Compound  Space group  Case  observed  Theory  Calculated band gap [eV]
h-BN  -  -1.5% biaxial strain in the (0001) plane  unstrained BN (hexagonal, P63/mmc): band gap 6.4 eV (approximate)  r²SCAN+rVV10  4.24
Sc3Al2N5  R-3m  -3% biaxial strain in the (0001) plane  -  PW91  0.23
rutile (TiO2)  -  -  band gap 3.05 eV (rutile, crystalline)  HSE06  3.26
In5GaN6  P31m  -  -  HSEsol  0.91
Mg2SnGeO6  R3  +2% uniaxial strain along [11-20]  -  r²SCAN+rVV10  3.47
TiSnS4  I-4m2  at 1.5 GPa  -  rSCAN  0.63
InGaSSe  P3m1  +2.4% biaxial strain in the (0001) plane  -  HSE06@PBE  0.47
In2GaAlN4  Cm  -  -  vdW-DF-cx  0.97
GaSbSeTe2  -  nanosheet  -  HSE06@PBE  0.57
HfSnO4  P4/nbm  -  -  GW (G0W0@PBE)  4.51
CoPd  C2/m  +0.5% biaxial strain in the (100) plane  unstrained Pd0.5Co0.5 (alloy): band gap 0 eV (metallic, no gap)  PBE  0.00
AlB3N4  P-43m  +4.5% uniaxial strain along [111], other dimensions held  -  GW (G0W0@PBEsol)  4.95